baddeleyite-type hafnia, Y_Hf–H_i, charge +1, spin 1/2, about C1 symmetry, nucleus: O with 3 Hf at 2.06 to 2.16 Å, 2.64 Å from the atom with the most spin
functional: HSE06 hybrid DFT
isotropic part of the ¹⁷O hyperfine tensor: -14.4 MHz
A_dip(¹⁷O) (A∥ = A_iso + 2A_dip): -14.3 MHz
¹⁷O quadrupolar coupling constant CQ: -1.31 MHz
η_EFG: 0.81
site spin magnetisation (Voronoi-cell integration): 0.084 electrons
atomic s spin population ρs (PAW sphere): 0.002 electrons

protonolysis reaction TiCl3F(g) + HCl(g) → TiCl4(g) + HF(g)
functional: PW6B95-D3(BJ)//ωB97X-D3(BJ)
remark: the same calculation in ωB97M-V missed its lab check on transition metals' reaction enthalpies
enthalpy change from reactants to products at 298 K: 21.4 kJ mol⁻¹